| crystal | system | theory | remark | calculated gamma-point energy gap of the simulation cell before exposure to the molecule [eV] | calculated supercell band gap at Γ with the unreacted molecule nearby [eV] |
|---|---|---|---|---|---|
| amorphous InGaZnO4 | reaction Ga-O + NH3 → Ga-NH2 + H-O of one molecule with one Ga-O bond, at one 1.85 Å bond picked for a low product, with the attacked Ga bonded to 5 O, and the leaving O to 1 Ga and 2 In at angles of 97° and 150° to the bond | PBE0-D3(BJ) on r2SCAN+rVV10 geometries | a learned potential made the glass | 3.34 | 3.39 |